Computed values

hydroxylated (1̄11) surface of monoclinic ZrO₂ with 4.5 bridging OH groups per nm², surface Zr atom (bonded to 6 O, and to N of the adsorbate; 1.7 Å below the adsorbate-free surface's top heavy atom) beside the adsorbed product of the step OH* + aniline → NHPh* + H2O, 0.75 nm⁻² coverage / HSE06 ΔSCF on r2SCAN+rVV10 geometries (remark: its lab check passed, but had no case like this; its calibration, in a metal, may not carry over; the product may have lower forms; less sure for a transition metal in a compound) / Zr 3d5/2 core-level binding energy (CLBE, from the surface's pre-adsorption vacuum level, aligned to one measured peak) 185.77 eV